We ran scalar-relativistic r2SCAN on a neutral Ca atom interacting with a neutral Bi atom in vacuum (lowest electronic state found, positive when Bi carries the partial positive charge) and found that its μ at 0.7 Å separation is -1.99 D, its μ at 0.8 Å separation is -2.08 D, its μ at 0.9 Å separation is -2.07 D, its μ at 1 Å separation is -4.30 D, its μ at 1.1 Å separation is -5.15 D and its μ at 1.2 Å separation is -5.63 D.
We ran RPBE//rev-vdW-DF2 on CHOH adsorbed on Rh(111) precovered with 3.0 CH2CHCH2 per nm² (1.01 nm² cell) (remark: the same calculation in rev-vdW-DF2 missed its lab check on clean surfaces) and found that its formation energy taking CH₄(g), H₂O(g) and H₂(g) as reference states is 2.29 eV and its change in E_ads with respect to the pristine surface (positive = less strongly bound) is 0.38 eV.